| formula | space group | method | result |
|---|---|---|---|
| BaSrAuGe3 | Fmmm | r2SCAN | Drude plasma frequency 1.87 eV; rms band velocity at the Fermi level 5.13 ×10⁵ m/s; ρ·λ 77.2 ×10⁻¹⁶ Ω m²; lowest Drude plasma frequency 1.28 eV; largest principal value of ωp 2.16 eV; ρλ product along the best axis 56.8 ×10⁻¹⁶ Ω m² |
| hexagonal Al7Fe5Sc6 | P63/mcm, No. 193 | r2SCAN | average Bader volume per Sc atom 12.0 Å^3; average Bader volume per Fe atom 22.1 Å^3; average Bader volume per Al atom 16.4 Å^3 |
| SrHgRuO5 | P63/m | r2SCAN | formation energy from the elements -1.49 eV/atom |
| monoclinic Al2Sr2Ge3 | C2/m, No. 12 | HSE06 | calculated VBM–CBM gap 0.00 eV |
| orthorhombic Pd2La2Ge3 | Cmcm, No. 63 | r2SCAN | average imaginary part of the interband relative permittivity (800–2500 nm) 26 |
| K4Na2Pd(HIO6)2·8H2O | P-1 | r2SCAN | modulus of rigidity 10.6 GPa; elastic modulus 28.9 GPa; Poisson's ratio σ 0.36; ρ_calc 2.96 g/cm³; bulk modulus 34.3 GPa; A^U 2.5 |
| hexagonal Rh6SrGeSb3 | P-6m2, No. 187 | r2SCAN | L* (CIELAB colour) 77; a* -2; CIELAB yellow-blue coordinate b* -1; CIE 1976 a,b chroma 2 |
| monoclinic BaAs2P | C2/m, No. 12 | r²SCAN+rVV10 | linear pressure coefficient of Eg -41.0 meV/GPa; calculated band gap volume deformation potential 1.80 eV; calculated change in the smallest direct energy gap per unit volumetric strain 2.35 eV; bulk modulus 43.9 GPa |
| orthorhombic HfPu3O7 | Cmcm, No. 63 | r²SCAN+U | net magnetic moment μ 0.00 μ_B/atom |
| cubic RuFeHfSc | F-43m, No. 216 | r2SCAN | average Bader volume per Sc atom 10.0 Å^3; average Bader volume per Hf atom 14.0 Å^3; average Bader volume per Fe atom 17.1 Å^3; average Bader volume per Ru atom 22.9 Å^3 |
| orthorhombic Pd2CoTe2 | Ibam, No. 72 | r2SCAN | average Bader volume per Co atom 11.6 Å^3; average Bader volume per Pd atom 17.5 Å^3; average Bader volume per Te atom 22.5 Å^3 |
| hexagonal Al3RhCo2Hf3 | P-62m, No. 189 | r2SCAN | bulk modulus B 153 GPa |
| Cs2OsO2Br4 | I4/mmm | r²SCAN+rVV10 | average Bader volume per Cs atom 38.0 Å^3; average Bader volume per Os atom 13.0 Å^3; average Bader volume per O atom 20.1 Å^3; average Bader volume per Br atom 36.8 Å^3 |
| tetragonal ZrPoO | P4/nmm, No. 129 | r²SCAN+rVV10 | ⟨q_Bader⟩(Zr) 2.21 e; ⟨q_Bader⟩(Po) -0.85 e; ⟨q_Bader⟩(O) -1.36 e |
| tetragonal In2Ca4O | I41/amd, No. 141 | r2SCAN | wavelength of the dip in reflectivity 480 nm; reflectance at the local minimum of the reflection spectrum 45 % |
| C12H17IO3 | P21 | r²SCAN+rVV10 | V/N 9.6 Å³/atom |